Computed values

| compound | case | functional | remark | result |
|---|---|---|---|---|
| α-cristobalite SiO2(101), θ(F) = 4.9 nm⁻² | ligand transfer F* + WCl6 → Cl* + WFCl5, which hands Cl to a top Si atom (originally bonded to 3 O and 1 F), 1.63 nm² cell | HSE06-D3(BJ)//r²SCAN+rVV10 | r2SCAN+rVV10 missed its lab check on barriers | intrinsic barrier from the adsorbed state 1.94 eV; ETS relative to the separated reactants 1.39 eV; energy barrier of the back reaction from the adsorbed products 1.65 eV; overall activation barrier including product desorption (maximum energy increase from any state to a subsequent one) 1.94 eV |
| β-Si3N4(0001) with 6.0 Cl and 6.0 NH per nm² | etch step (*N)2(*NH)SiCl + HF(g) + HF(g) → (*N)2SiClF + *NH2 + HF(g) (HF breaking the Si-N back bond (to *NH), with a second HF as the proton's relay), 1.50 nm² cell | r²SCAN+rVV10 | this method missed its lab check on barriers; a higher saddle may lie on the way; the path runs on past a lower adduct | ΔE‡ relative to the adsorbed reactants 1.64 eV; ETS (relative to separated reactants) 1.05 eV; reverse barrier from an intermediate 0.90 eV; overall Ea (max. rise from any state to a later one, incl. desorption) 1.88 eV |
| clean Ge(111)-(2×2) adatom reconstruction | reaction GeH3C4H9(g) → GeH2C4H9* + H* (dissociative adsorption; GeH2C4H9 goes to the Ge adatom and H to the Ge rest atom) at an adatom and the nearest rest atom (bare Ge and bare Ge), 1.66 nm² cell | r²SCAN+rVV10 | this method missed its lab check on barriers | forward reaction barrier from the adsorbed state 0.97 eV; TS energy vs. separated reactants 0.47 eV; reverse activation barrier Ea(rev) 1.74 eV; overall energy barrier (largest rise from any state to a later one) 0.97 eV |